Simulation summary

1. CrB-type calcium monosilicide in No. 63, (0 0 1)-oriented surface, film 7.7 angstroms in thickness: PBE surface energy 0.87 J/m2